Relaxed structures from a DFT study of Nb on Hf's site next to a vacancy of O in HfO2 (P21/c)

They can include metastable forms and reference structures, such as a clean host or a free molecule. Learned potentials proposed many of the starting structures, and made any amorphous part.

A periodic cell (Hf47NbO95, charge +1), relaxed in HSE06:
143
Lattice="-4.2463 10.3485 -5.2284 4.2463 10.3485 5.2284 11.134 -5.1742 -5.2284" pbc="T T T"
Hf 7.772 7.56 -8.943
O 6.207 6.424 -7.888
O 6.7 3.971 -7.687
O 6.696 9.092 -7.736
O 3.428 6.865 -7.054
O 8.527 1.709 -7.05
O 8.496 6.822 -7.016
Hf -0.014 7.979 -6.753
Hf 5.112 7.992 -6.792
Hf 5.117 2.812 -6.75
Nb 7.349 5.428 -6.373
Hf 7.34 0.222 -6.312
Hf 2.213 5.392 -6.318
Hf 2.214 10.563 -6.318
Hf 7.355 10.562 -6.323
O 9.054 -0.872 -6.025
O 3.923 4.285 -6.014
O 8.989 4.288 -5.992
O 9.041 9.433 -6.011
O -1.21 9.462 -6.012
O 3.924 9.472 -6.032
O 10.898 11.67 -5.353
O 10.884 -3.84 -5.317
O 10.898 1.334 -5.346
O 5.775 1.357 -5.338
O 0.652 6.501 -5.34
O 10.882 6.502 -5.345
O 5.78 11.65 -5.347
O 0.64 11.674 -5.337
O 6.259 3.905 -5.123
O 6.196 8.911 -5.13
O 1.113 9.018 -5.112
O 8.038 6.044 -4.494
O 3.003 6.088 -4.463
O 8.091 0.892 -4.434
O -2.171 11.24 -4.424
O 2.965 11.233 -4.437
O 8.083 11.208 -4.433
Hf 9.803 -0.199 -4.152
Hf 4.652 4.911 -4.131
Hf 9.784 4.957 -4.14
Hf -0.453 10.136 -4.138
Hf 4.667 10.125 -4.146
Hf 9.813 10.139 -4.14
Hf 9.787 15.305 -4.145
Hf 6.903 2.384 -3.699
Hf 12.025 2.375 -3.704
Hf 1.774 7.545 -3.704
Hf 6.946 7.548 -3.711
Hf 12.027 7.541 -3.699
Hf 1.779 12.717 -3.699
Hf 6.904 12.71 -3.696
Hf 12.04 12.717 -3.704
O 8.626 -1.708 -3.415
O 3.477 3.464 -3.398
O 8.603 3.485 -3.389
O 8.634 8.638 -3.405
O -1.651 8.659 -3.393
O 3.472 8.659 -3.402
O -1.653 13.805 -3.386
O 3.483 13.82 -3.399
O 8.632 13.805 -3.407
O 5.356 6.438 -2.84
O 5.329 1.257 -2.728
O 10.458 1.258 -2.732
O 0.199 6.439 -2.727
O 10.446 6.429 -2.733
O 0.194 11.608 -2.722
O 5.331 11.605 -2.731
O 10.461 11.624 -2.733
O 5.338 16.78 -2.725
O 5.808 -1.261 -2.498
O 0.673 3.918 -2.499
O 5.793 3.909 -2.492
O 10.929 3.914 -2.499
O 0.673 9.092 -2.495
O 5.811 9.095 -2.504
O 10.935 9.101 -2.497
O 0.669 14.263 -2.492
O 5.809 14.263 -2.498
O 2.515 1.697 -1.817
O 7.647 1.706 -1.826
O 12.778 1.689 -1.824
O 2.539 6.857 -1.842
O 7.665 6.863 -1.83
O 12.766 6.879 -1.817
O 2.519 12.05 -1.818
O 7.655 12.055 -1.818
O 2.526 17.226 -1.827
Hf -0.902 2.804 -1.528
Hf 4.23 2.788 -1.511
Hf 9.362 2.792 -1.522
Hf -0.908 7.986 -1.525
Hf 4.237 7.981 -1.544
Hf 9.37 7.979 -1.518
Hf 4.235 13.149 -1.524
Hf -0.867 13.157 -1.514
Hf 1.33 0.212 -1.077
Hf 1.336 5.393 -1.093
Hf 6.476 5.382 -1.098
Hf 11.583 5.383 -1.089
Hf 1.335 10.56 -1.086
Hf 6.462 10.563 -1.088
Hf 1.344 15.741 -1.095
O 3.036 4.276 -0.784
O 8.173 4.28 -0.782
O 13.298 4.286 -0.788
O 3.039 9.448 -0.788
O 8.176 9.467 -0.793
O 3.048 14.64 -0.789
O 4.899 6.493 -0.157
O 10.022 6.504 -0.11
O 4.884 11.675 -0.11
O 0.238 3.84 0.113
O 5.362 3.838 0.121
O 10.491 3.83 0.118
O 0.205 9.024 0.114
O 5.362 9.014 0.113
O 10.495 9.025 0.119
O 0.24 14.187 0.11
O 5.37 14.193 0.12
O 0.229 19.363 0.129
O 2.082 6.058 0.788
O 7.211 6.055 0.786
O 12.337 6.055 0.796
O 2.073 11.223 0.795
O 7.206 11.232 0.795
O 2.084 16.413 0.79
Hf 3.788 4.954 1.081
Hf 8.921 4.953 1.092
Hf 3.79 10.126 1.089
Hf 8.916 10.137 1.091
Hf 3.794 15.306 1.09
Hf 6.027 7.544 1.516
Hf 11.143 7.546 1.526
Hf 6.005 12.709 1.531
O 2.598 8.643 1.827
O 7.734 8.647 1.824
O 2.602 13.816 1.822
O 4.455 6.43 2.48
O 4.439 11.602 2.51
O 4.921 9.09 2.734
Hf 3.356 7.973 3.699

A periodic cell (Hf47NbO95, net moment 1 μB), relaxed in HSE06:
143
Lattice="-4.2463 10.3485 -5.2284 4.2463 10.3485 5.2284 11.134 -5.1742 -5.2284" pbc="T T T"
Hf 7.786 7.544 -8.92
O 6.198 6.431 -7.902
O 6.679 3.95 -7.725
O 6.694 9.097 -7.727
O 8.524 1.704 -7.05
O 8.53 6.86 -7.061
O 3.421 6.872 -7.046
Hf 5.126 2.821 -6.756
Hf -0.015 7.977 -6.755
Hf 5.136 7.973 -6.764
Hf 7.339 0.218 -6.315
Hf 2.216 5.394 -6.315
Nb 7.284 5.452 -6.291
Hf 2.216 10.561 -6.316
Hf 7.35 10.566 -6.32
O 9.053 -0.879 -6.021
O 3.913 4.279 -6.017
O 9.036 4.288 -5.992
O -1.205 9.463 -6.02
O 3.923 9.467 -6.026
O 9.049 9.459 -6.021
O 10.888 -3.843 -5.32
O 5.772 1.34 -5.344
O 10.895 1.338 -5.343
O 0.647 6.504 -5.341
O 10.89 6.505 -5.342
O 0.642 11.678 -5.342
O 5.774 11.662 -5.344
O 10.894 11.678 -5.35
O 6.248 3.859 -5.107
O 1.113 9.018 -5.111
O 6.202 8.954 -5.123
O 8.026 6.027 -4.458
O 2.991 6.08 -4.454
O 8.089 0.883 -4.432
O -2.162 11.236 -4.441
O 2.961 11.235 -4.435
O 8.08 11.211 -4.43
Hf 9.786 4.947 -4.156
Hf 9.804 -0.21 -4.144
Hf 4.671 4.932 -4.146
Hf -0.454 10.135 -4.139
Hf 4.663 10.13 -4.144
Hf 9.807 10.134 -4.142
Hf 9.799 15.305 -4.13
Hf 6.901 2.374 -3.702
Hf 12.026 2.375 -3.703
Hf 1.77 7.543 -3.7
Hf 6.917 7.547 -3.729
Hf 12.024 7.543 -3.701
Hf 1.774 12.723 -3.7
Hf 6.901 12.714 -3.695
Hf 12.027 12.728 -3.696
O 8.63 -1.714 -3.409
O 3.486 3.46 -3.408
O 8.604 3.476 -3.39
O 8.633 8.625 -3.422
O -1.645 8.65 -3.402
O 3.472 8.658 -3.402
O -1.642 13.815 -3.412
O 3.484 13.822 -3.402
O 8.611 13.814 -3.409
O 5.342 6.442 -2.813
O 5.329 1.256 -2.731
O 10.457 1.258 -2.73
O 0.205 6.429 -2.729
O 10.449 6.428 -2.735
O 0.207 11.606 -2.73
O 5.327 11.608 -2.729
O 10.456 11.613 -2.733
O 5.337 16.781 -2.727
O 5.806 -1.259 -2.498
O 0.675 3.914 -2.495
O 5.799 3.916 -2.493
O 10.929 3.914 -2.499
O 0.674 9.093 -2.494
O 5.806 9.099 -2.504
O 10.932 9.096 -2.497
O 0.672 14.266 -2.498
O 5.804 14.266 -2.497
O 2.518 1.702 -1.821
O 7.647 1.704 -1.82
O 12.776 1.699 -1.82
O 2.533 6.869 -1.832
O 7.657 6.867 -1.83
O 12.77 6.877 -1.817
O 2.522 12.053 -1.818
O 7.654 12.054 -1.82
O 2.523 17.225 -1.826
Hf -0.897 2.802 -1.521
Hf 4.231 2.797 -1.521
Hf 9.36 2.797 -1.523
Hf -0.918 8.001 -1.516
Hf 4.236 7.983 -1.541
Hf 9.362 7.971 -1.529
Hf -0.9 13.142 -1.53
Hf 4.233 13.152 -1.524
Hf 1.332 0.215 -1.081
Hf 1.33 5.394 -1.09
Hf 6.473 5.388 -1.1
Hf 11.587 5.384 -1.087
Hf 1.334 10.564 -1.087
Hf 6.465 10.566 -1.091
Hf 1.334 15.737 -1.09
O 3.043 4.29 -0.796
O 8.171 4.284 -0.785
O 13.299 4.288 -0.787
O 3.045 9.459 -0.791
O 8.176 9.465 -0.8
O 3.044 14.642 -0.79
O 4.899 6.5 -0.148
O 10.02 6.502 -0.114
O 4.889 11.679 -0.112
O 0.238 3.845 0.117
O 5.364 3.842 0.116
O 10.489 3.835 0.117
O 0.24 9.025 0.122
O 5.364 9.016 0.113
O 10.494 9.018 0.118
O 0.238 14.191 0.115
O 5.364 14.195 0.121
O 0.235 19.367 0.117
O 2.083 6.061 0.789
O 7.21 6.056 0.788
O 12.333 6.052 0.798
O 2.081 11.231 0.793
O 7.206 11.227 0.795
O 2.078 16.411 0.792
Hf 3.793 4.958 1.079
Hf 8.922 4.957 1.09
Hf 3.793 10.131 1.087
Hf 8.92 10.134 1.085
Hf 3.788 15.309 1.092
Hf 6.025 7.545 1.519
Hf 11.154 7.546 1.531
Hf 6.014 12.716 1.529
O 2.604 8.646 1.825
O 7.735 8.643 1.819
O 2.602 13.817 1.826
O 4.452 6.433 2.485
O 4.443 11.603 2.508
O 4.925 9.091 2.729
Hf 3.355 7.979 3.701

A periodic cell (Hf47NbO95, charge -1, net moment 2 μB), relaxed in HSE06:
143
Lattice="-4.2463 10.3485 -5.2284 4.2463 10.3485 5.2284 11.134 -5.1742 -5.2284" pbc="T T T"
Hf 7.793 7.524 -8.896
O 6.161 6.459 -7.948
O 6.662 3.895 -7.768
O 6.691 9.103 -7.72
O 8.524 1.695 -7.053
O 8.537 6.913 -7.062
O 3.409 6.873 -7.04
Hf 5.13 2.829 -6.759
Hf -0.014 7.975 -6.755
Hf 5.153 7.947 -6.745
Hf 7.34 0.213 -6.316
Hf 2.216 5.392 -6.311
Hf 2.222 10.557 -6.312
Hf 7.345 10.569 -6.319
Nb 7.21 5.459 -6.238
O 9.054 -0.887 -6.017
O 3.885 4.262 -6.007
O 9.035 4.273 -5.99
O -1.199 9.465 -6.026
O 3.924 9.461 -6.018
O 9.058 9.485 -6.022
O 10.897 -3.851 -5.333
O 5.768 1.314 -5.349
O 10.893 1.339 -5.341
O 0.641 6.504 -5.34
O 10.905 6.507 -5.344
O 0.644 11.679 -5.344
O 5.768 11.668 -5.345
O 10.893 11.688 -5.347
O 6.219 3.804 -5.104
O 1.114 9.015 -5.11
O 6.213 8.979 -5.114
O 8.09 0.88 -4.433
O 2.981 6.074 -4.444
O 8.096 6.091 -4.422
O -2.155 11.231 -4.446
O 2.958 11.234 -4.431
O 8.082 11.227 -4.435
Hf 4.686 4.952 -4.159
Hf 9.771 4.956 -4.17
Hf 9.804 -0.223 -4.136
Hf -0.454 10.132 -4.138
Hf 4.663 10.129 -4.144
Hf 9.804 10.136 -4.139
Hf 9.808 15.305 -4.122
Hf 6.897 2.365 -3.704
Hf 12.022 2.38 -3.705
Hf 1.767 7.541 -3.696
Hf 6.914 7.547 -3.731
Hf 12.024 7.543 -3.7
Hf 1.768 12.726 -3.699
Hf 6.898 12.717 -3.694
Hf 12.015 12.738 -3.693
O 8.621 -1.71 -3.406
O 3.491 3.46 -3.407
O 8.597 3.476 -3.389
O -1.638 8.639 -3.411
O 3.47 8.656 -3.4
O 8.625 8.653 -3.404
O -1.635 13.827 -3.422
O 3.483 13.82 -3.405
O 8.582 13.836 -3.401
O 5.338 6.446 -2.793
O 5.329 1.256 -2.731
O 10.455 1.262 -2.731
O 0.208 6.422 -2.729
O 10.459 6.432 -2.728
O 0.209 11.604 -2.733
O 5.322 11.612 -2.73
O 10.452 11.598 -2.731
O 5.33 16.781 -2.728
O 5.803 -1.257 -2.496
O 0.678 3.912 -2.49
O 5.803 3.923 -2.494
O 10.927 3.914 -2.498
O 0.673 9.093 -2.494
O 5.798 9.106 -2.499
O 10.94 9.088 -2.492
O 0.679 14.271 -2.502
O 5.795 14.269 -2.495
O 2.522 1.707 -1.82
O 7.647 1.701 -1.816
O 12.772 1.707 -1.823
O 2.528 6.875 -1.824
O 7.65 6.877 -1.814
O 12.78 6.871 -1.818
O 7.654 12.046 -1.826
O 2.522 12.055 -1.819
O 2.519 17.226 -1.822
Hf -0.89 2.799 -1.515
Hf 4.233 2.805 -1.526
Hf 9.358 2.802 -1.527
Hf -0.926 8.006 -1.512
Hf 4.237 7.984 -1.539
Hf 9.362 7.97 -1.528
Hf -0.921 13.138 -1.531
Hf 4.231 13.152 -1.524
Hf 1.334 0.216 -1.086
Hf 1.326 5.394 -1.084
Hf 6.47 5.392 -1.1
Hf 11.587 5.386 -1.087
Hf 1.332 10.564 -1.086
Hf 6.467 10.568 -1.092
Hf 1.328 15.736 -1.085
O 3.046 4.298 -0.799
O 8.168 4.288 -0.786
O 13.297 4.285 -0.785
O 3.049 9.465 -0.793
O 8.172 9.46 -0.791
O 3.041 14.642 -0.792
O 4.898 6.504 -0.141
O 10.015 6.497 -0.114
O 4.893 11.68 -0.115
O 0.239 3.843 0.123
O 5.363 3.845 0.114
O 10.483 3.837 0.116
O 0.253 9.026 0.119
O 5.364 9.016 0.114
O 10.493 9.008 0.12
O 0.238 14.196 0.123
O 5.355 14.194 0.124
O 0.243 19.371 0.1
O 2.084 6.067 0.79
O 7.205 6.052 0.795
O 12.331 6.052 0.795
O 2.09 11.236 0.792
O 7.206 11.224 0.797
O 2.074 16.404 0.794
Hf 3.794 4.96 1.082
Hf 8.921 4.959 1.09
Hf 3.796 10.134 1.085
Hf 8.923 10.132 1.084
Hf 3.782 15.309 1.094
Hf 6.023 7.545 1.522
Hf 11.163 7.543 1.536
Hf 6.023 12.723 1.529
O 7.734 8.639 1.82
O 2.604 8.65 1.823
O 2.606 13.815 1.829
O 4.449 6.437 2.488
O 4.451 11.604 2.502
O 4.927 9.093 2.724
Hf 3.353 7.983 3.699

A periodic cell (Hf47NbO95, charge +1), relaxed in DD-r2SCAN (22% exact exchange):
143
Lattice="-4.2408 10.328 -5.2028 4.2408 10.328 5.2028 11.0645 -5.164 -5.2028" pbc="T T T"
Hf 7.709 7.55 -8.901
O 6.146 6.412 -7.846
O 6.649 3.965 -7.659
O 6.647 9.078 -7.703
O 8.45 1.728 -6.998
O 8.424 6.828 -6.969
O 3.376 6.875 -7.002
Hf 5.068 7.978 -6.759
Hf 5.073 2.803 -6.718
Hf -0.032 7.963 -6.72
Hf 7.285 0.221 -6.282
Hf 2.182 5.38 -6.287
Nb 7.288 5.418 -6.338
Hf 2.182 10.542 -6.288
Hf 7.297 10.54 -6.291
O 9.007 -0.849 -6.013
O 3.904 4.302 -6.005
O 8.942 4.298 -5.976
O 8.991 9.435 -5.997
O -1.207 9.465 -6.001
O 3.902 9.478 -6.021
O 10.809 -3.828 -5.287
O 10.823 1.336 -5.315
O 5.725 1.358 -5.307
O 0.626 6.493 -5.309
O 10.808 6.493 -5.314
O 5.73 11.633 -5.315
O 0.616 11.656 -5.307
O 10.822 11.651 -5.322
O 6.221 3.895 -5.105
O 6.159 8.898 -5.11
O 1.099 9.001 -5.093
O 7.977 6.021 -4.454
O 8.025 0.872 -4.395
O 2.961 6.058 -4.424
O -2.186 11.202 -4.388
O 2.923 11.193 -4.398
O 8.016 11.167 -4.393
Hf 9.745 -0.193 -4.131
Hf 4.621 4.906 -4.112
Hf 9.727 4.953 -4.119
Hf -0.461 10.122 -4.118
Hf 4.634 10.112 -4.125
Hf 9.755 10.124 -4.12
Hf 9.729 15.279 -4.125
Hf 6.858 2.384 -3.681
Hf 11.954 2.375 -3.686
Hf 1.752 7.536 -3.686
Hf 6.901 7.542 -3.692
Hf 11.956 7.532 -3.681
Hf 1.758 12.698 -3.682
Hf 6.857 12.692 -3.679
Hf 11.967 12.698 -3.686
O 8.588 -1.722 -3.416
O 3.466 3.44 -3.401
O 8.565 3.462 -3.389
O -1.64 8.626 -3.393
O 3.46 8.625 -3.404
O 8.598 8.604 -3.404
O -1.642 13.763 -3.387
O 3.47 13.776 -3.401
O 8.593 13.76 -3.41
O 5.315 6.427 -2.822
O 5.289 1.256 -2.71
O 10.393 1.256 -2.713
O 0.183 6.426 -2.709
O 10.381 6.417 -2.713
O 0.18 11.585 -2.705
O 5.29 11.582 -2.712
O 10.396 11.6 -2.714
O 5.298 16.747 -2.707
O 5.779 -1.253 -2.491
O 0.669 3.915 -2.492
O 5.765 3.907 -2.486
O 10.875 3.911 -2.491
O 0.669 9.078 -2.488
O 5.783 9.082 -2.499
O 10.882 9.087 -2.49
O 0.665 14.239 -2.486
O 5.78 14.239 -2.491
O 2.484 1.716 -1.792
O 7.59 1.725 -1.799
O 12.697 1.706 -1.797
O 2.508 6.866 -1.816
O 7.608 6.873 -1.803
O 12.685 6.887 -1.791
O 2.488 12.048 -1.791
O 7.597 12.054 -1.792
O 2.494 17.214 -1.801
Hf -0.9 2.797 -1.52
Hf 4.207 2.783 -1.505
Hf 9.314 2.787 -1.514
Hf -0.906 7.97 -1.517
Hf 4.215 7.964 -1.538
Hf 9.322 7.963 -1.51
Hf -0.867 13.129 -1.508
Hf 4.211 13.122 -1.517
Hf 1.319 0.211 -1.074
Hf 1.325 5.381 -1.088
Hf 6.439 5.371 -1.094
Hf 11.522 5.372 -1.084
Hf 1.325 10.539 -1.081
Hf 6.426 10.541 -1.083
Hf 1.333 15.709 -1.09
O 3.033 4.29 -0.799
O 8.145 4.295 -0.797
O 13.245 4.3 -0.802
O 3.036 9.451 -0.802
O 8.149 9.471 -0.808
O 3.045 14.634 -0.803
O 4.868 6.485 -0.151
O 9.967 6.496 -0.105
O 4.854 11.657 -0.105
O 0.244 3.834 0.107
O 5.343 3.832 0.114
O 10.447 3.824 0.112
O 0.213 9.007 0.109
O 5.343 8.997 0.106
O 10.451 9.007 0.113
O 0.246 14.16 0.104
O 5.351 14.166 0.114
O 0.235 19.325 0.122
O 2.061 6.03 0.801
O 7.164 6.026 0.799
O 12.264 6.025 0.81
O 2.052 11.184 0.808
O 7.159 11.193 0.808
O 2.062 16.364 0.803
Hf 8.882 4.95 1.086
Hf 3.775 4.95 1.075
Hf 3.777 10.112 1.083
Hf 8.878 10.123 1.085
Hf 3.78 15.281 1.085
Hf 6 7.535 1.507
Hf 11.091 7.536 1.518
Hf 5.978 12.69 1.522
O 2.605 8.609 1.801
O 7.716 8.612 1.796
O 2.609 13.772 1.795
O 4.434 6.418 2.473
O 4.418 11.579 2.502
O 4.912 9.076 2.714
Hf 3.352 7.956 3.68

A periodic cell (Hf47NbO95, net moment 1 μB), relaxed in DD-r2SCAN (22% exact exchange):
143
Lattice="-4.2408 10.328 -5.2028 4.2408 10.328 5.2028 11.0645 -5.164 -5.2028" pbc="T T T"
Hf 7.722 7.533 -8.878
O 6.137 6.419 -7.861
O 6.627 3.945 -7.693
O 6.646 9.082 -7.694
O 8.447 1.721 -6.998
O 3.369 6.881 -6.993
O 8.46 6.866 -7.014
Hf 5.082 2.81 -6.722
Hf -0.033 7.959 -6.721
Hf 5.091 7.958 -6.732
Hf 7.284 0.214 -6.284
Hf 2.185 5.381 -6.284
Nb 7.226 5.441 -6.256
Hf 2.185 10.538 -6.285
Hf 7.293 10.542 -6.288
O 9.006 -0.857 -6.009
O 3.892 4.293 -6.006
O 8.989 4.297 -5.975
O -1.202 9.465 -6.009
O 3.901 9.471 -6.015
O 9.002 9.461 -6.009
O 10.814 -3.832 -5.29
O 5.722 1.336 -5.313
O 10.82 1.338 -5.311
O 0.621 6.494 -5.31
O 10.816 6.495 -5.311
O 5.724 11.643 -5.313
O 0.617 11.658 -5.311
O 10.819 11.658 -5.318
O 6.207 3.843 -5.085
O 6.166 8.939 -5.104
O 1.099 8.999 -5.091
O 8.023 0.862 -4.392
O 2.949 6.048 -4.414
O 7.962 6 -4.415
O -2.177 11.196 -4.405
O 2.918 11.193 -4.394
O 8.012 11.169 -4.39
Hf 9.746 -0.206 -4.123
Hf 4.639 4.925 -4.126
Hf 9.728 4.941 -4.134
Hf -0.462 10.119 -4.118
Hf 4.63 10.116 -4.123
Hf 9.749 10.118 -4.121
Hf 9.74 15.279 -4.109
Hf 6.855 2.372 -3.683
Hf 11.956 2.374 -3.685
Hf 1.749 7.533 -3.682
Hf 6.872 7.539 -3.709
Hf 11.953 7.532 -3.683
Hf 1.753 12.703 -3.682
Hf 6.855 12.693 -3.677
Hf 11.955 12.708 -3.678
O 8.592 -1.728 -3.41
O 3.474 3.435 -3.41
O 8.566 3.45 -3.389
O -1.634 8.617 -3.401
O 3.46 8.621 -3.404
O 8.596 8.59 -3.423
O -1.629 13.771 -3.413
O 3.472 13.775 -3.403
O 8.573 13.766 -3.411
O 5.301 6.429 -2.794
O 5.289 1.252 -2.712
O 10.392 1.255 -2.711
O 0.188 6.416 -2.71
O 10.384 6.414 -2.715
O 0.193 11.582 -2.712
O 5.286 11.584 -2.71
O 10.39 11.588 -2.714
O 5.296 16.747 -2.708
O 5.777 -1.253 -2.491
O 0.671 3.91 -2.489
O 5.769 3.911 -2.486
O 10.875 3.909 -2.491
O 0.67 9.078 -2.487
O 5.778 9.084 -2.498
O 10.878 9.08 -2.49
O 0.669 14.241 -2.492
O 5.776 14.241 -2.49
O 2.487 1.721 -1.795
O 7.59 1.722 -1.791
O 12.694 1.717 -1.793
O 2.501 6.876 -1.805
O 7.599 6.876 -1.801
O 12.688 6.885 -1.79
O 2.49 12.051 -1.791
O 7.597 12.051 -1.793
O 2.491 17.212 -1.799
Hf -0.895 2.794 -1.513
Hf 4.208 2.79 -1.513
Hf 9.311 2.79 -1.515
Hf -0.916 7.983 -1.508
Hf 4.213 7.964 -1.534
Hf 9.315 7.953 -1.52
Hf -0.897 13.114 -1.522
Hf 4.21 13.124 -1.516
Hf 1.321 0.213 -1.077
Hf 1.319 5.381 -1.084
Hf 6.436 5.375 -1.095
Hf 11.525 5.371 -1.082
Hf 1.323 10.541 -1.081
Hf 6.428 10.543 -1.085
Hf 1.322 15.705 -1.085
O 3.04 4.302 -0.81
O 8.143 4.298 -0.799
O 13.246 4.301 -0.802
O 3.043 9.462 -0.806
O 8.148 9.467 -0.813
O 3.041 14.634 -0.804
O 4.868 6.49 -0.142
O 9.964 6.492 -0.108
O 4.859 11.659 -0.106
O 0.244 3.836 0.111
O 5.345 3.834 0.11
O 10.444 3.827 0.112
O 0.246 9.006 0.117
O 5.345 8.997 0.106
O 10.45 8.998 0.113
O 0.244 14.162 0.109
O 5.345 14.166 0.116
O 0.241 19.328 0.111
O 2.062 6.03 0.803
O 7.162 6.024 0.802
O 12.261 6.02 0.813
O 2.06 11.19 0.807
O 7.159 11.185 0.808
O 2.056 16.361 0.806
Hf 3.78 4.953 1.074
Hf 8.883 4.952 1.085
Hf 3.78 10.115 1.082
Hf 8.882 10.118 1.08
Hf 3.774 15.283 1.087
Hf 5.998 7.535 1.511
Hf 11.102 7.535 1.523
Hf 5.988 12.695 1.521
O 2.61 8.609 1.798
O 7.717 8.606 1.792
O 2.609 13.771 1.799
O 4.431 6.42 2.478
O 4.422 11.579 2.5
O 4.916 9.076 2.71
Hf 3.351 7.961 3.683

A periodic cell (Hf47NbO95, charge -1, net moment 2 μB), relaxed in DD-r2SCAN (22% exact exchange):
143
Lattice="-4.2408 10.328 -5.2028 4.2408 10.328 5.2028 11.0645 -5.164 -5.2028" pbc="T T T"
Hf 7.729 7.513 -8.855
O 6.103 6.447 -7.909
O 6.609 3.889 -7.734
O 6.642 9.088 -7.688
O 8.449 1.711 -7.002
O 3.358 6.88 -6.988
O 8.468 6.919 -7.016
Hf 5.085 2.815 -6.726
Hf 5.108 7.931 -6.713
Hf -0.032 7.956 -6.722
Hf 7.285 0.209 -6.287
Hf 2.184 5.378 -6.281
Hf 2.19 10.533 -6.282
Hf 7.289 10.545 -6.289
Nb 7.155 5.448 -6.204
O 9.007 -0.865 -6.006
O 3.862 4.272 -5.997
O 8.989 4.28 -5.973
O -1.196 9.467 -6.015
O 3.901 9.463 -6.007
O 9.011 9.486 -6.012
O 10.823 -3.841 -5.305
O 5.718 1.309 -5.319
O 10.818 1.339 -5.31
O 0.616 6.494 -5.309
O 10.831 6.496 -5.313
O 5.718 11.648 -5.314
O 0.619 11.659 -5.314
O 10.818 11.668 -5.316
O 6.175 3.786 -5.082
O 1.101 8.996 -5.09
O 6.177 8.963 -5.096
O 8.024 0.859 -4.395
O 2.938 6.041 -4.405
O 8.031 6.062 -4.375
O -2.17 11.191 -4.41
O 2.915 11.19 -4.391
O 8.015 11.184 -4.396
Hf 9.747 -0.218 -4.115
Hf 4.654 4.944 -4.14
Hf 9.715 4.949 -4.148
Hf -0.462 10.117 -4.118
Hf 4.63 10.114 -4.124
Hf 9.747 10.119 -4.119
Hf 9.75 15.278 -4.102
Hf 6.851 2.362 -3.686
Hf 11.951 2.378 -3.687
Hf 1.746 7.53 -3.679
Hf 6.868 7.54 -3.71
Hf 11.953 7.531 -3.683
Hf 1.748 12.704 -3.682
Hf 6.852 12.695 -3.678
Hf 11.944 12.717 -3.675
O 8.582 -1.724 -3.407
O 3.478 3.434 -3.409
O 8.559 3.449 -3.389
O -1.627 8.605 -3.411
O 3.458 8.618 -3.402
O 8.587 8.618 -3.404
O -1.621 13.781 -3.425
O 3.471 13.771 -3.408
O 8.544 13.786 -3.405
O 5.298 6.431 -2.775
O 5.289 1.251 -2.713
O 10.389 1.257 -2.712
O 0.192 6.408 -2.71
O 10.394 6.418 -2.71
O 0.195 11.58 -2.715
O 5.281 11.587 -2.711
O 10.386 11.573 -2.713
O 5.29 16.746 -2.709
O 5.773 -1.253 -2.489
O 0.674 3.907 -2.484
O 5.774 3.917 -2.487
O 10.873 3.91 -2.492
O 0.669 9.077 -2.488
O 5.769 9.09 -2.494
O 10.886 9.072 -2.486
O 0.677 14.246 -2.496
O 5.766 14.243 -2.489
O 2.49 1.724 -1.795
O 7.59 1.718 -1.787
O 12.691 1.724 -1.796
O 2.496 6.882 -1.798
O 7.591 6.888 -1.784
O 12.698 6.878 -1.792
O 7.596 12.04 -1.801
O 2.49 12.052 -1.792
O 2.487 17.213 -1.796
Hf -0.888 2.791 -1.509
Hf 4.21 2.797 -1.519
Hf 9.309 2.794 -1.519
Hf -0.923 7.987 -1.505
Hf 4.213 7.964 -1.532
Hf 9.314 7.952 -1.519
Hf -0.916 13.11 -1.525
Hf 4.207 13.124 -1.517
Hf 1.323 0.213 -1.082
Hf 1.315 5.38 -1.079
Hf 6.433 5.379 -1.096
Hf 11.526 5.372 -1.082
Hf 1.321 10.541 -1.081
Hf 6.43 10.543 -1.087
Hf 1.317 15.703 -1.08
O 3.043 4.31 -0.814
O 8.141 4.302 -0.801
O 13.244 4.297 -0.8
O 3.047 9.467 -0.808
O 8.144 9.462 -0.805
O 3.039 14.635 -0.807
O 4.867 6.494 -0.136
O 9.959 6.487 -0.108
O 4.863 11.659 -0.11
O 0.245 3.834 0.117
O 5.345 3.836 0.107
O 10.439 3.828 0.11
O 0.261 9.006 0.113
O 5.345 8.996 0.107
O 10.449 8.988 0.113
O 0.244 14.166 0.117
O 5.336 14.165 0.118
O 0.248 19.332 0.095
O 2.062 6.035 0.804
O 7.157 6.019 0.809
O 12.258 6.02 0.808
O 2.068 11.194 0.805
O 7.159 11.183 0.811
O 2.053 16.353 0.807
Hf 3.781 4.955 1.076
Hf 8.881 4.953 1.085
Hf 3.783 10.117 1.079
Hf 8.884 10.115 1.079
Hf 3.768 15.283 1.089
Hf 5.997 7.534 1.513
Hf 11.11 7.532 1.528
Hf 5.997 12.702 1.52
O 2.612 8.613 1.795
O 7.715 8.601 1.792
O 2.612 13.769 1.801
O 4.428 6.422 2.481
O 4.43 11.579 2.493
O 4.918 9.077 2.705
Hf 3.349 7.964 3.681
